First-principles data

Crystal & Symmetry & Functional & Volume [Å3/atom] \\
\hline
BaSrZr2O6 & Cmmm & r²SCAN & 14.5 \\
YFeBr & P-3m1 & r2SCAN+rVV10 & 23.6 \\
yttrium hafnium gallium arsenide YHf$_4$Ga$_4$As & Pmmn, No. 59 & r²SCAN & 19.7 \\
CsBiO2 & C2/c & GGA-PBE & 26.2 \\